Crystal; Space group; System; Theory; Remark; Result
wurtzite GaN; P63mc; Mn on Ga's site, net spin 4 μB at charge 0 and 5 μB at charge -1; DD-r²SCAN; such values missed their lab check; "emission width at 0 K (electron capture at charge 0) 0.52 eV; emission width at 0 K (hole capture at charge -1) 0.44 eV"
4H-carborundum; -; interstitial Fe atom (Fe_{i}), total spin moment of 3 μB in the +1 charge state and 2 μB in the 0 charge state, with a metastable structure in the +1 charge state; hybrid DFT (HSE06); such values missed their lab check; "emission width at 0 K (electron capture at charge +1) 0.38 eV; emission width at 0 K (hole capture at charge 0) 0.39 eV"
monoclinic hafnium dioxide; P21/c, monoclinic; vacancy–Zr complex (VO–ZrHf), O site type: 3 × Hf at mean 2.08 Å, spin polarization 1 μB at q = +1 and 0 μB at q = 0, metastable minimum used for q = 0; HISS; "the host also self-traps holes; such values missed their lab check"; emission width at 0 K (hole capture at charge 0) 0.50 eV
beta-trisilicon tetranitride; P63/m, hexagonal; vacancy–Ge complex (VN–GeSi), N site type: 3 × Si at mean 1.74 Å, spin polarization 1 μB at q = -2 and 0 μB at q = -3, metastable minimum used for q = -2; DFT (r2SCAN); "it has rearranged away from the named sites; such values missed their lab check"; emission width at 0 K (hole capture at charge -3) 0.53 eV
elemental silicon; -; Se-vacancy complex (VSi–SeSi), total magnetic moment 2 μB for q = 0 and 1 μB for q = -1; hybrid DFT (HSE06); "the spin is unsure; such values missed their lab check"; emission width at 0 K (hole capture at charge -1) 0.14 eV
α-aluminium oxide; -; Br-on-O substitution (BrO), total spin moment of 1 μB in the +4 charge state and 2 μB in the +3 charge state, with a metastable structure in the +3 charge state; hybrid DFT (HSE06); "it has rearranged away from the named sites; one charge is never the lowest (negative U); the spin is unsure; an unsure charge correction; such values missed their lab check"; emission width at 0 K (electron capture at charge +4) 0.79 eV
diamond-cubic Ge; Fd-3m; Ni on Ge's site, net spin 1 μB at charge -1 and 2 μB at charge -2; hybrid DFT (HSE06); "the spin is unsure; such values missed their lab check"; "emission width at 0 K (electron capture at charge -1) 0.07 eV; emission width at 0 K (hole capture at charge -2) 0.05 eV"
α-quartz silicon dioxide; -; H–Ga complex (H_{i}–Ga_{Si}), total magnetic moment 1 μB for q = +1 and 0 μB for q = 0; DD-r²SCAN; such values missed their lab check; emission width at 0 K (electron capture at charge +1) 0.76 eV
indium(III) phosphide; -; Ir-on-In substitution (IrIn), total magnetic moment 0 μB for q = +2 and 1 μB for q = +1; DD-r²SCAN; such values missed their lab check; "emission width at 0 K (electron capture at charge +2) 0.14 eV; emission width at 0 K (hole capture at charge +1) 0.13 eV"
monoclinic indium gallium zinc oxide; P2/m, monoclinic; Se-on-O substitution (SeO), ordered cation arrangement, at the O site with 2 Ga and 2 Zn nearest neighbours, mean distance 2.03 Å, net magnetization 1 μB in charge state +1 and 0 μB in charge state 0, metastable structure in charge state 0; DFT (r2SCAN); "one charge is never the lowest (negative U); such values missed their lab check"; emission width at 0 K (electron capture at charge +1) 0.40 eV
monoclinic zirconium oxide; P21/c, monoclinic; Te-on-O substitution (TeO), O site type: 4 × Zr at mean 2.21 Å, spin polarization 1 μB at q = +5 and 0 μB at q = +4, metastable minimum used for q = +5; HISS; "it has rearranged away from the named sites; one charge is never the lowest (negative U); an unsure charge correction; such values missed their lab check"; emission width at 0 K (electron capture at charge +5) 0.53 eV